[MACE-MPA-0+D3(BJ) (machine-learned potential)] Hf₂In₂O₇ (space group C2/m, no. 12): average volume per atom = 15.3 A^3/atom